Formula; System; Functional; Remark; Shortest bond from adsorbate H to surface Ru [Å]
Ru(Me-amd)2(CO)2 adsorbed on Ru(0001) precovered with 5.0 H per nm²; 1.59 nm² cell, Me-amd: N,N'-dimethylacetamidinate; rev-vdW-DF2; the search may have missed a lower arrangement of the layer; 1.99